Computed values

[r2SCAN meta-GGA] SrZn2 [P63/mmc]: reflectance at a wavelength of 450 nm = 59 %, reflectance at a wavelength of 550 nm = 66 %, reflectance at a wavelength of 633 nm = 65 %, reflectance at a wavelength of 650 nm = 64 %
[r2SCAN meta-GGA] AgCrZrS4 [P2/m]: cell volume per atom = 20 A^3/atom
[r2SCAN+rVV10] RePCl9 [P-1]: average electron effective mass = 24.00 m_e
[r2SCAN+rVV10] Pa3PuRb4Se8 [R-3m]: cell volume per atom = 31 A^3/atom